{"formula": "BeY3B5", "sg": "#189", "xc": "DFT-PBE", "ρ_calc [g/cm3]": 4.77, "E_hull (compound itself excluded from the hull) [meV atom⁻¹]": 53, "cohesive energy [eV per atom]": 5.73, "DOS(EF) [per eV per atom]": 0.46}
{"formula": "dwornikite (NiSO4·H2O)", "xc": "r2SCAN+U+rVV10", "site magnetic moment (max.) [μ_B]": 1.73, "magnetization [T]": 0.00, "ferromagnetic stabilization energy relative to the lowest competing magnetic order [meV per magnetic atom]": -3}
{"formula": "Lu2HO2F", "sg": "#105", "xc": "r2SCAN+rVV10", "V/N [Å^3/atom]": 11.8}
{"formula": "CsSr3PtI5", "sg": "Pmmm", "xc": "DFT-HSE06", "computed bandgap energy [eV]": 0.00}
{"formula": "CuZrB", "sg": "#47", "xc": "DFT-r2SCAN", "G [GPa]": 97, "modulus of elasticity in tension [GPa]": 246}
{"formula": "Ba2PbAs2O8", "sg": "#166", "xc": "DFT-r2SCAN", "formation enthalpy [eV per atom]": -2.16}
{"formula": "Pd3FeTl2S6", "sg": "#164", "xc": "DFT-r2SCAN", "V/N [Å^3/atom]": 21.2}
{"formula": "SnRu4MnV2", "sg": "#123", "xc": "DFT-r2SCAN", "G [GPa]": 107, "modulus of elasticity in tension [GPa]": 277}